Calculated properties

hexagonal MgPd2Ga in P6_3/mmc, Al at the Ga position (Al_Ga), substitution level 1/8 | r²SCAN | electronic density of states near the Fermi level (within about 0.4 eV) 0.378 states/eV per atom